* (001)-oriented polar orthorhombic Hf₀.₅Zr₀.₅O₂ (space group Pca2_1) between short-circuited (110)-oriented molybdenum electrodes, 8 cation planes thick, ordered alloy, bcc Mo strained to fit the film, abrupt single-domain model, polarization counted from cubic fluorite, with 1/2 O removed for each outermost cation at its top interface, polarized toward the top interface: LDA on r2SCAN+rVV10 geometries (remark: not checked against measurements) normal component of the electric field within the film (negative if directed against the polarisation) -2.4 MV/cm
* (001)-oriented polar orthorhombic Hf₀.₅Zr₀.₅O₂ (space group Pca2_1) between short-circuited (110)-oriented tungsten electrodes, thickness: 8 cation planes, alloy: ordered, electrodes: bcc W strained to the film, model: abrupt, single-domain, P reference: cubic fluorite, top interface: 100% Al on the outermost cation sites and 1/2 O removed per site, P direction: bottom to top: PBEsol on r2SCAN+rVV10 geometries (remark: not checked against measurements) normal component of the electric field within the film (negative if directed against the polarisation) 0.8 MV/cm